We ran r²SCAN on SrOsO3 (Pm-3m) and found that its average volume per atom is 12.4 Å³/atom. When BaPd2Al2 (I4/mmm, #139) is calculated with PBEsol, the average volume per atom is 21.0 Å³/atom. When MoGaB (I41/amd, #141) is calculated with r²SCAN, the average volume per atom is 11.6 Å³/atom. We ran rev-vdW-DF2 on SnI2Cl6 (I4/m, #87) and found that its average volume per atom is 32.3 Å³/atom.